Simulation summary

(0001) face of wurtzite-structure ZnO after hydroxylation, carrying 5.6 OH bridges per nm², surface O atom (bonded to H and Zn, and to C of the adsorbate; donating an H bond to O; 0.7 Å above the adsorbate-free surface's top heavy atom) beside intact adsorbed C2H4, θ = 0.92 nm⁻² by r2SCAN ΔSCF on r2SCAN+rVV10 geometries (remark: the slab has an unscreened polarization field; a bond of the surface opens) => final-state component of the O 1s CLS (referenced to the substrate line) 1.25 eV